aqueous Si–Si bond cleavage in SiH(SiH3)F-SiH3 (a cluster model of silicon) by H2O with the assistance of H3PO4, plus 3 explicit H2O, etchant conc. 1 M, proceeding associatively on a path other than the lowest found
functional: r2SCAN-D4/SMD//B3LYP-D4
remark: this method missed its lab check
maximum Gibbs energy rise from the reactants or any minimum to a later transition state at 25 °C: 101.7 kJ mol⁻¹

4H-silicon carbide (P63mc), (F_C + B_Si) complex, 4H polytype, charge +1, spin 1/2, on the hexagonal site of Si and the quasi-cubic site of C, about C1 symmetry, nucleus: Si with 4 C at 1.88 to 1.89 Å, 2.89 Å from the atom with the most spin
functional: r2SCAN on HSE06 geometries
remark: this charge is never the stable one
Voronoi spin population of the atom: 0.022 electrons

amorphous In-Ga-Zn oxide (In:Ga:Zn = 2:3:1), O atom (neighbours Ga at 1.87 Å (which has 4 O), Ga at 1.93 Å (4 O), Ga at 1.94 Å (5 O); 2.69 Å from the defect) at an O vacancy (charge +2; the missing O was bonded to 1 In, 2 Ga and 1 Zn; nearest metals Zn at 2.2 Å, Ga at 2.3 Å, Ga at 2.3 Å, In at 2.5 Å and Ga at 3.3 Å)
functional: DFT-r2SCAN
remark: such values missed their lab check; a learned potential made the glass; includes a lasting rearrangement of the glass
C_Q(¹⁷O): 5.42 MHz
quadrupolar asymmetry parameter ηQ: 0.59

amorphous In-Zn-O with In:Zn = 5:1, O atom (bonded to 3 In at 2.03 to 2.12 Å), non-defective cell, melt-quench realization 7
functional: r2SCAN with semicore states
remark: such values missed their lab check; a learned potential made the glass
C_Q(¹⁷O): 4.77 MHz

AlN (aluminum nitride), (v_N + Li_Al) complex, charge +2, spin 1/2, about Cs symmetry, nucleus: N with 4 Al at 1.89 to 1.90 Å, 2.9 Å from the atom with the most spin, mean of 2 alike
functional: PBEsol on HSE06 geometries
isotropic part of the nitrogen-14 hyperfine tensor: 1.99 MHz
¹⁴N anisotropic hyperfine constant b (A∥ = a + 2b): 2.82 MHz
CQ(¹⁴N): 0.33 MHz
Voronoi spin population of the atom: 0.053 electrons

amorphous HfO2 with 6.7 OH per nm², band of the Hf-Cl stretch of Cl bonded to Hf (mixed with the antisymmetric Hf-O stretch of OH bonded to two Hf; Hf-O stretch of OH bonded to two Hf; 2 modes per cell) at the reacting site before the step O-H* + O-HfCl3* → (O)2HfCl2* + HCl (earlier: HfCl4 binds at O-H and loses Cl as HCl), 1.2 nm² cell
functional: r2SCAN+rVV10
remark: such values missed their lab check in r2SCAN+rVV10; one small patch, and a learned potential made the glass; less sure, as it couples to atoms that were held
intensity-weighted harmonic frequency ΣI_iω_i/ΣI_i: 371 1/cm
harmonic frequency ω of the deuterated analog (D for H): 355 1/cm

vapor-phase ligand metathesis of Zr(CH3)Cl3 with Al(CH3)3 giving Zr(CH3)2Cl2 and Al(CH3)2Cl
functional: CCSD(T)//ωB97X-D3(BJ)
remark: not checked against measurements
reaction enthalpy ΔHr (298 K): 27.1 kJ mol⁻¹

isolated Ge atom dissolved interstitially in an amorphous Si-rich SiN:H dielectric (H atomic fraction 13%), q = +1, midgap Fermi level, mean over the most stable site in each supercell
functional: r2SCAN+rVV10 on r2SCAN geometries
remark: not checked against measurements; the glass is a bond-switching model; an electronic state is unsure
E_sol (ref. bulk Ge): 2.15 eV
incorporation energy relative to an isolated Ge atom: -1.91 eV

H at the Σ7 (321)[-111] symmetric tilt grain boundary in bcc W, one solute atom per 0.94 nm²
functional: RPBE
remark: only its sign in r2SCAN was checked against measurements
free-surface minus interface segregation energy per solute atom (Rice-Wang, negative = embrittling), with the most stable site on either fracture surface: -0.95 eV

amorphous carbon hydrogenated to 36 at.% H (model composition C96H54), reaction C-C + HBr → C-Br + H-C of one molecule with one C-C bond, lowest value found among bonds of this type
functional: rev-vdW-DF2 on r2SCAN+rVV10 geometries
remark: the same calculation in r2SCAN+rVV10 missed its lab check on reaction energies; the glass is a bond-switching model; the search may have missed a lower form
product-state energy with the free molecule plus empty glass as the zero of energy (negative = more stable): -0.96 eV

gaseous BOF2, name: difluorooxoboron
functional: binary-encounter-Bethe (BEB) theory on G0W0 levels//ωB97X-D3(BJ)
remark: not checked against measurements
electron kinetic energy at the ionisation cross-section peak (E_peak): 114 eV

amorphous In-Zn-O with In:Zn = 2:1, O atom (bonded to 3 In and 1 Zn; 3.96 Å from the defect) at an O vacancy (charge +2; the missing O was bonded to 3 In and 1 Zn; nearest metals In at 2.3 Å, In at 2.5 Å, In at 2.6 Å, In at 2.8 Å and Zn at 2.9 Å)
functional: HSE06 on r2SCAN geometries
remark: such values missed their lab check; a learned potential made the glass; includes a lasting rearrangement of the glass
C_Q(¹⁷O): 3.37 MHz

lone rhodium adatom on monolayer MoSe2
functional: HSE06+D3(BJ)//r2SCAN+rVV10
remark: the same calculation in r2SCAN+rVV10 missed its lab check on metal adatoms
adsorption energy relative to the free atom (negative = bound): -2.501 eV

1L-TiOI2 in the NbOI2-type phase, structural relaxation initialized in a polar state
functional: DFT-r2SCAN
remark: not checked against measurements
E_VBM − E_vac (top side): -5.577 eV
E_CBM − E_vac (top side): -5.048 eV

amorphous SiO2 film on amorphous InGaZnO4, O atom (bonded to 3 Si at 1.74 to 1.77 Å; 4.5 Å from the defect's centre; 5.7 Å into the amorphous SiO2 from the interface) at an O vacancy (charge +2; 3.2 Å into the amorphous SiO2 from the interface) in a stack
functional: r2SCAN ΔSCF on HSE06 geometries
remark: atoms' shifts narrowly missed their lab check; one small model of the interface; includes a wider rearrangement of the stack; atoms move off their sites; includes this model's interface dipole; not converged with the cell's size
ΔBE(O 1s) vs. the interior mean of defect-free amorphous InGaZnO4: 4.76 eV

HfSiO4 (hafnium silicate) (I41/amd), (Ti_Hf + Si_Hf) complex, charge -1, spin 1/2, about Cs symmetry, nucleus: O with 2 Si at 1.64 to 1.69 Å, 2.84 Å from the atom with the most spin
functional: DFT-HSE06
smallest-magnitude principal value of the ¹⁷O hyperfine tensor: -6.48 MHz
intermediate-magnitude principal value of the ¹⁷O hyperfine tensor: -6.50 MHz
largest-magnitude principal value of the ¹⁷O hyperfine tensor: -14.4 MHz
core contribution to the ¹⁷O Fermi contact term: 1.72 MHz

β-PbF2(111), reaction Pb* + TMEDA(g) → Pb(TMEDA)* (TMEDA = tetramethylethylenediamine) at a top Pb atom (originally bonded to 7 F), 1.35 nm² cell
functional: RPBE//r2SCAN+rVV10
remark: not checked against measurements
reaction energy of ligand uptake: 0.20 eV

Zr in place of one Ru atom 0.7 Å below the Ru(10-10) surface
functional: rev-vdW-DF2
height h of Zr above the top atoms of the bare surface: -0.44 Å
off-center displacement of Zr: 0.25 Å
distance between Zr and the closest Ru atom: 2.71 Å
QTAIM charge of Zr: 1.37 e
maximum host-atom displacement: 0.15 Å

baddeleyite (zirconia), point defect Ta_Zr, charge 0, spin 1/2, about C1 symmetry, nucleus: Zr with 7 O at 2.06 to 2.27 Å, 3.47 Å from the atom with the most spin
functional: r2SCAN on HSE06 geometries
remark: hardly checked against measurements for such a metal; the isotropic part lacks core polarization; in a test radical the isotropic part was over 25% off the all-electron value
⁹¹Zr dipolar hyperfine term T (A∥ = a_iso + 2T): -0.72 MHz

N adatom on the Al-terminated NiAl(100) surface, 7 N* per cell, areal density 10.6 nm⁻², weakest-binding N at its minimum-energy site, other N* staying adsorbed
functional: rev-vdW-DF2
Δr_max of the host atoms (due to all N in the cell): 0.81 Å
host-lattice strain energy per cell due to all N atoms: 3.29 eV

amorphous multicomponent oxide with In, Ga and Zn cations in a mole ratio of 3:1:1, O atom (bonded to 2 In and 1 Ga; 2.45 Å from the defect) at an O vacancy with one H 2.2 Å away (charge -1; as H on metal; the missing O was bonded to 2 In and 1 Zn; the metals nearest to the vacant site are In at 1.6 Å, Zn at 1.7 Å, In at 2.4 Å, Ga at 3.3 Å and In at 3.5 Å)
functional: DFT-r2SCAN
remark: not checked against measurements; a learned potential made the glass; it may ionize in a larger cell; metals trap two of the electrons, and in HSE06 such forms are almost never as stable as charge +1; without the cell's charged background, about 0.2 eV higher per unit of positive charge; with the core hole its sign may differ
initial-state ΔBE(O 1s) vs. the O mean in the defect-free film: -0.09 eV
initial-state O 1s core-level binding energy shift relative to the same atom in the defect-free structure: -0.05 eV

amorphous Ga-Zn-O with Ga:Zn = 2:1, Ga atom (neighbours O at 1.81, 1.82, 1.89 and 2.05 Å; nearest metal Zn at 2.81 Å; 2.94 Å from the defect) at an O vacancy (charge +2; the missing O was bonded to 2 Ga and 1 Zn; nearest metals Zn at 2.4 Å, Ga at 2.5 Å, Ga at 2.8 Å, Ga at 2.9 Å and Zn at 3.3 Å)
functional: LAK on r2SCAN geometries
remark: such values missed their lab check; a learned potential made the glass
⁷¹Ga quadrupolar coupling constant C_Q: 34.1 MHz
quadrupolar asymmetry parameter ηQ: 0.65

tetragonal (P42/nmc) ZrO2 with Ga on 6.25% of the cation sites and compensating vacancies on 1.56% of the O sites, clamped to the polar phase's (111) plane at -1% biaxial strain, in its own lowest orientation, one quasi-random Zr30Ga2O63 cell
functional: DFT (LDA)
remark: the same calculation in r2SCAN+rVV10 missed its lab check; the polar phase is strongly distorted
energy relative to the polar orthorhombic Pca2_1 film: -25.7 meV per formula unit

C54-TiSi2(131), Si/Ti termination, with B in a subsurface interstitial site, a < b < c, areal density 1.4 B nm⁻², lowest-energy site between 2.15 and 4.3 Å deep
functional: rev-vdW-DF2
remark: this method missed its lab check on pure metals
absorption energy of B relative to BH3(g) − 3/2 H2(g) (negative = exothermic): -0.53 eV
energy with respect to surface-adsorbed B: 0.29 eV